r2SCAN+rVV10 on rescaled r2SCAN geometries gives S_i in RuO2 (P4_2/mnm) (P_S2 = 1 bar, solid solution only, compounds not considered) (remark: not checked against measurements; run without spin, though r2SCAN would give the crystal moments) a common logarithm of the equilibrium S-to-host atom ratio in solid solution at 100 °C of -43.6, a common logarithm of the equilibrium S-to-host atom ratio in solid solution at 400 °C of -26.7 and a common logarithm of the equilibrium S-to-host atom ratio in solid solution at 800 °C of -18.8.

r2SCAN predicts that interstitial S in ZrN (Fm-3m) (S takes a site of N and pushes that atom out, under 1 bar of S2, if no compound forms) (remark: not checked against measurements; the lowest interstitial has a host atom off its site, which may take a high barrier to reach; in the undisturbed crystal it would dissolve less, bind to vacancies much more strongly and perhaps move faster; the small cell strains the interstitial, raising its energy) has a common logarithm of the equilibrium S-to-host atom ratio in solid solution at 100 °C of -64.4, a common logarithm of the equilibrium S-to-host atom ratio in solid solution at 400 °C of -37.6 and a common logarithm of the equilibrium S-to-host atom ratio in solid solution at 800 °C of -25.1.

r2SCAN gives the bound vacancy–sulfur pair in Ta (Im-3m) (vacancies in thermal equilibrium, S2 partial pressure of 1 bar, neglecting compound formation) (remark: not checked against measurements; beyond the dilute limit, so only a formal value) a common logarithm of the equilibrium S-to-host atom ratio in solid solution at 100 °C of 3.1, a common logarithm of the equilibrium S-to-host atom ratio in solid solution at 400 °C of 0.1 and a common logarithm of the equilibrium S-to-host atom ratio in solid solution at 800 °C of -1.2.

r2SCAN predicts that S_i in Ti5Si3 (P6_3/mcm) (P_S2 = 1 bar, solid solution only, compounds not considered) (remark: not checked against measurements; beyond the dilute limit, so only a formal value) has a common logarithm of the equilibrium S-to-host atom ratio in solid solution at 100 °C of 44.0, a common logarithm of the equilibrium S-to-host atom ratio in solid solution at 400 °C of 21.7 and a common logarithm of the equilibrium S-to-host atom ratio in solid solution at 800 °C of 11.5.

PBEsol on rescaled r2SCAN geometries gives S_i in NbAl3 (I4/mmm) (P_H2S = P_H2 = 1 bar, solid solution only, compounds not considered) (remark: not checked against measurements) a common logarithm of the equilibrium S-to-host atom ratio in solid solution at 100 °C of -51.4, a common logarithm of the equilibrium S-to-host atom ratio in solid solution at 400 °C of -29.8 and a common logarithm of the equilibrium S-to-host atom ratio in solid solution at 800 °C of -19.7.